| crystal | theory | remark | thermochemical threshold energy at 0 K [eV] |
|---|---|---|---|
| gas-phase dissociative electron attachment e⁻ + SiMe2(NEtMe) → SiMe(NEtMe) + CH3⁻ | B2GP-PLYP-D3(BJ)//ωB97X-D3(BJ) | not checked against measurements | 2.07 |
| the gas-phase dissociative electron attachment e⁻ + InH(NMe2) → In(NMe2) + H⁻ | PBE0-D3(BJ)//ωB97X-D3(BJ) | not checked against measurements | 0.47 |